First-principles data

Calculations on G-phase Ta<sub>6</sub>Co<sub>16</sub>Si<sub>7</sub> with r2SCAN yield a dω/dP of the highest-frequency phonon of 3.3 cm-1/GPa, a Grüneisen parameter of the highest-frequency mode of 1.64, a lowest Grüneisen parameter among modes from 50 cm-1 upward of 0.65 and a volumetric elastic modulus of 244 GPa.
With r2SCAN, we obtain for τ-Zr<sub>2</sub>Ni<sub>21</sub>B<sub>6</sub> a dω/dP of the highest-frequency phonon of 4.1 cm-1/GPa, a Grüneisen parameter of the highest-frequency mode of 1.77, a lowest Grüneisen parameter among modes from 50 cm-1 upward of 1.24 and a volumetric elastic modulus of 241 GPa.